Calculated properties

We ran r2SCAN on Sr2NiAu (space group Amm2) and found that its interband ε2 (0.5 eV) is 20, its interband ε2 (0.75 eV) is 26, its interband ε2 (1 eV) is 18, its interband ε2 (1.25 eV) is 18, its interband ε2 (1.5 eV) is 17 and its interband ε2 (2 eV) is 14.